Computed values

RPBE ΔSCF on r2SCAN+rVV10 geometries gives an N atom (bonded to O, and to Ru of the surface) of intact adsorbed NO on Ru(0001), with a quarter layer of O in hcp hollows (2×2) (coverage 0.99 per nm²) a core-level N 1s binding energy (from the Fermi level, calibrated to one measured line) of 400.19 eV.